Calculated properties

θ-TaN (P-6m2), W on Ta's site next to a vacancy of Ta, in the lowest form on its migration path; DFT (PBEsol) (remark: a rival form or path lies close; not checked against measurements); P_min, lowest principal value of the elastic dipole tensor Pij (P > 0 for expansion): -24.2 eV; P2, elastic dipole tensor eigenvalue with P1 ≤ P2 ≤ P3 (positive for expansion): -7.1 eV; elastic dipole tensor, max. principal value (> 0 for expansion): -6.9 eV
gallium nitride, Ca-on-Ga substitution next to a F-on-N substitution, lowest-energy structure taken separately for each charge; DD-r2SCAN (remark: not checked against measurements); lowest principal value of the defect elastic dipole, q = +1, Fermi energy at the valence-band maximum (expansion positive): 12.4 eV; elastic dipole tensor, middle principal component, q = +1, EF at VBM, positive if the defect expands the lattice: 19.3 eV; elastic dipole tensor, max. principal value (q = +1, EF at VBM, > 0 for expansion): 20.7 eV
monoclinic hafnium oxide, Ca-on-Hf substitution next to a W-on-Hf substitution, lowest-energy structure taken separately for each charge; DD-r2SCAN (remark: not checked against measurements); lowest eigenvalue of the elastic dipole tensor in charge state 0 (positive for lattice expansion): -0.7 eV; intermediate eigenvalue of the elastic dipole tensor in charge state 0 (positive for lattice expansion): 2.9 eV; largest principal value of the elastic dipole tensor in charge state 0 (positive for lattice expansion): 4.2 eV
gallium antimonide, Sb vacancy next to a H interstitial defect, lowest-energy structure taken separately for each charge; r2SCAN meta-GGA (remark: not checked against measurements); lowest eigenvalue of the elastic dipole tensor in charge state 0 (positive for lattice expansion): -14.4 eV; intermediate eigenvalue of the elastic dipole tensor in charge state 0 (positive for lattice expansion): -3.7 eV; largest principal value of the elastic dipole tensor in charge state 0 (positive for lattice expansion): 1.0 eV
bixbyite indium oxide, C-on-O substitution next to a Zn-on-In substitution, lowest-energy structure taken separately for each charge; r2SCAN meta-GGA (remark: not checked against measurements); lowest principal value of the defect elastic dipole, q = +3, Fermi energy at the valence-band maximum (expansion positive): 9.0 eV; elastic dipole tensor, middle principal component, q = +3, EF at VBM, positive if the defect expands the lattice: 10.7 eV; elastic dipole tensor, max. principal value (q = +3, EF at VBM, > 0 for expansion): 18.6 eV
aluminum nitride, Si-on-Al substitution next to a Ti-on-Al substitution, lowest-energy structure taken separately for each charge; DD-r2SCAN (remark: not checked against measurements); lowest eigenvalue of the elastic dipole tensor in charge state 0 (positive for lattice expansion): 0.6 eV; intermediate eigenvalue of the elastic dipole tensor in charge state 0 (positive for lattice expansion): 6.2 eV; largest principal value of the elastic dipole tensor in charge state 0 (positive for lattice expansion): 9.6 eV
diamond cubic Si (Fd-3m), Bi on Si's site next to interstitial Cl, in its lowest form at each charge; HSE06 hybrid DFT; lowest eigenvalue of the elastic dipole tensor in charge state 0 (positive for lattice expansion): 15.3 eV; intermediate eigenvalue of the elastic dipole tensor in charge state 0 (positive for lattice expansion): 15.3 eV; largest principal value of the elastic dipole tensor in charge state 0 (positive for lattice expansion): 29.1 eV
C-type scandium oxide, Al-on-Sc substitution next to a N-on-O substitution, lowest-energy structure taken separately for each charge; DD-r2SCAN (remark: the supercell may bias an open shell's anisotropy; not checked against measurements); lowest principal value of the defect elastic dipole, q = +2, Fermi energy at the valence-band maximum (expansion positive): -8.9 eV; elastic dipole tensor, middle principal component, q = +2, EF at VBM, positive if the defect expands the lattice: -1.1 eV; elastic dipole tensor, max. principal value (q = +2, EF at VBM, > 0 for expansion): 7.0 eV
rutile germanium dioxide, Pd-on-Ge substitution, lowest-energy structure taken separately for each charge; DD-r2SCAN (remark: not checked against measurements); lowest eigenvalue of the elastic dipole tensor in charge state 0 (positive for lattice expansion): 4.9 eV; intermediate eigenvalue of the elastic dipole tensor in charge state 0 (positive for lattice expansion): 5.5 eV; largest principal value of the elastic dipole tensor in charge state 0 (positive for lattice expansion): 10.6 eV
HfZrO4 (Pc), C on O's site next to Sr on Hf's site, an ordered alloy, in its lowest form at each charge; r2SCAN meta-GGA (remark: not checked against measurements); lowest principal value of the defect elastic dipole, q = -2, Fermi energy at the valence-band maximum (expansion positive): 16.6 eV; elastic dipole tensor, middle principal component, q = -2, EF at VBM, positive if the defect expands the lattice: 22.6 eV; elastic dipole tensor, max. principal value (q = -2, EF at VBM, > 0 for expansion): 34.7 eV
beta-gallium oxide (#12), vanadium-on-Ga substitution, lowest-energy structure taken separately for each charge; HSE06 hybrid DFT (remark: the supercell may bias an open shell's anisotropy; not checked against measurements); lowest principal value of the defect elastic dipole, q = +1, Fermi energy at the valence-band maximum (expansion positive): -2.2 eV; elastic dipole tensor, middle principal component, q = +1, EF at VBM, positive if the defect expands the lattice: -0.3 eV; elastic dipole tensor, max. principal value (q = +1, EF at VBM, > 0 for expansion): -0.1 eV
low quartz (silica), Hf-on-Si substitution next to a Zr-on-Si substitution, lowest-energy structure taken separately for each charge; HSE06 hybrid DFT (remark: the pair may not be bound; not checked against measurements); lowest eigenvalue of the elastic dipole tensor in charge state 0 (positive for lattice expansion): 5.1 eV; intermediate eigenvalue of the elastic dipole tensor in charge state 0 (positive for lattice expansion): 5.4 eV; largest principal value of the elastic dipole tensor in charge state 0 (positive for lattice expansion): 14.9 eV
4H-silicon carbide, Cl-on-C substitution next to a P-on-Si substitution, lowest-energy structure taken separately for each charge; r2SCAN meta-GGA (remark: not checked against measurements); lowest principal value of the defect elastic dipole, q = +1, Fermi energy at the valence-band maximum (expansion positive): 13.7 eV; elastic dipole tensor, middle principal component, q = +1, EF at VBM, positive if the defect expands the lattice: 16.3 eV; elastic dipole tensor, max. principal value (q = +1, EF at VBM, > 0 for expansion): 19.3 eV
diamond-cubic Ge (Fd-3m), S on Ge's site, in its lowest form at each charge; DD-r2SCAN; lowest eigenvalue of the elastic dipole tensor in charge state 0 (positive for lattice expansion): -2.8 eV; intermediate eigenvalue of the elastic dipole tensor in charge state 0 (positive for lattice expansion): -2.8 eV; largest principal value of the elastic dipole tensor in charge state 0 (positive for lattice expansion): 10.1 eV
zinc oxide, Na-on-Zn substitution next to a Li interstitial defect, lowest-energy structure taken separately for each charge; r2SCAN meta-GGA (remark: not checked against measurements); lowest eigenvalue of the elastic dipole tensor in charge state 0 (positive for lattice expansion): 8.1 eV; intermediate eigenvalue of the elastic dipole tensor in charge state 0 (positive for lattice expansion): 8.3 eV; largest principal value of the elastic dipole tensor in charge state 0 (positive for lattice expansion): 8.6 eV
monoclinic zirconia (#14), Y-on-Zr substitution next to an Y-on-Zr substitution, lowest-energy structure taken separately for each charge; DD-r2SCAN (remark: not checked against measurements); lowest eigenvalue of the elastic dipole tensor in charge state 0 (positive for lattice expansion): 7.6 eV; intermediate eigenvalue of the elastic dipole tensor in charge state 0 (positive for lattice expansion): 18.4 eV; largest principal value of the elastic dipole tensor in charge state 0 (positive for lattice expansion): 25.1 eV
A-lanthanum oxide, Sr-on-La substitution next to the O vacancy, lowest-energy structure taken separately for each charge; HSE06 hybrid DFT (remark: not checked against measurements); lowest principal value of the defect elastic dipole, q = +1, Fermi energy at the valence-band maximum (expansion positive): 1.1 eV; elastic dipole tensor, middle principal component, q = +1, EF at VBM, positive if the defect expands the lattice: 1.5 eV; elastic dipole tensor, max. principal value (q = +1, EF at VBM, > 0 for expansion): 1.5 eV
alpha-Al2O3 (R-3c), Ga on Al's site next to a vacancy of O, in its lowest form at each charge; HSE06 hybrid DFT (remark: not checked against measurements); lowest principal value of the defect elastic dipole, q = +2, Fermi energy at the valence-band maximum (expansion positive): 4.0 eV; elastic dipole tensor, middle principal component, q = +2, EF at VBM, positive if the defect expands the lattice: 5.3 eV; elastic dipole tensor, max. principal value (q = +2, EF at VBM, > 0 for expansion): 20.6 eV
zinc telluride, Cu-on-Zn substitution, lowest-energy structure taken separately for each charge; HSE06 hybrid DFT (remark: not checked against measurements); lowest eigenvalue of the elastic dipole tensor in charge state 0 (positive for lattice expansion): -4.1 eV; intermediate eigenvalue of the elastic dipole tensor in charge state 0 (positive for lattice expansion): -1.0 eV; largest principal value of the elastic dipole tensor in charge state 0 (positive for lattice expansion): -1.0 eV
hafnium silicate (#141), F-on-O substitution next to an Y-on-Hf substitution, lowest-energy structure taken separately for each charge; HSEsol (remark: not checked against measurements); lowest eigenvalue of the elastic dipole tensor in charge state 0 (positive for lattice expansion): 10.8 eV; intermediate eigenvalue of the elastic dipole tensor in charge state 0 (positive for lattice expansion): 12.0 eV; largest principal value of the elastic dipole tensor in charge state 0 (positive for lattice expansion): 15.7 eV
silver, Pt on a lattice site next to a vacancy, at the global minimum of its migration energy profile; RPBE (remark: a rival form or path lies close; the same calculation in PBEsol missed its lab check); P_min, lowest principal value of the elastic dipole tensor Pij (P > 0 for expansion): -4.2 eV; P2, elastic dipole tensor eigenvalue with P1 ≤ P2 ≤ P3 (positive for expansion): -3.9 eV; elastic dipole tensor, max. principal value (> 0 for expansion): -3.9 eV
zirconium silicate (#141), H interstitial defect, at the global minimum of its migration energy profile; HSE06 hybrid DFT (remark: not checked against measurements); lowest principal value of the defect elastic dipole, q = -1, Fermi energy at the valence-band maximum (expansion positive): -2.6 eV; elastic dipole tensor, middle principal component, q = -1, EF at VBM, positive if the defect expands the lattice: 4.4 eV; elastic dipole tensor, max. principal value (q = -1, EF at VBM, > 0 for expansion): 13.4 eV
tetragonal rutile tin dioxide, In-on-Sn substitution next to a N-on-O substitution, lowest-energy structure taken separately for each charge; DD-r2SCAN (remark: the pair may not be bound; the supercell may bias an open shell's anisotropy; not checked against measurements); lowest principal value of the defect elastic dipole, q = -1, Fermi energy at the valence-band maximum (expansion positive): 7.5 eV; elastic dipole tensor, middle principal component, q = -1, EF at VBM, positive if the defect expands the lattice: 12.0 eV; elastic dipole tensor, max. principal value (q = -1, EF at VBM, > 0 for expansion): 13.9 eV
Si2N2O (Cmc21), P on Si's site next to interstitial H, in its lowest form at each charge; HSE06 hybrid DFT (remark: not checked against measurements); lowest eigenvalue of the elastic dipole tensor in charge state 0 (positive for lattice expansion): -6.1 eV; intermediate eigenvalue of the elastic dipole tensor in charge state 0 (positive for lattice expansion): -2.1 eV; largest principal value of the elastic dipole tensor in charge state 0 (positive for lattice expansion): 3.0 eV